Computed values

We ran HSE06 on ordered MgSe0.125Te0.875 (P3m1, trigonal) and found that its calculated smallest direct gap is 2.933 eV and its hole mass (harmonic mean over directions) is 0.622 m_e.
When AgHg2AlS4 (I-42m, tetragonal) is calculated with vdW-DF3-opt1, the calculated smallest direct gap is 0.415 eV.